First-principles data

At the DFT (r2SCAN) level, AgCuAl2S4 (space group No. 82) shows an energy relative to competing phases of 15 meV/atom.

According to r2SCAN+U, Ba2Ni2O5 (space group No. 155) has an energy relative to competing phases of 141 meV/atom.

According to DFT (r2SCAN), ZrRh4Ir (space group P4/mmm) has an energy relative to competing phases of 25 meV/atom and an electronic DOS g(EF) of 0.86 per eV per atom.

At the DFT (r2SCAN) level, Ta3N4 (space group No. 38) shows an energy relative to competing phases of 44 meV/atom and an electronic DOS g(EF) of 0.18 per eV per atom.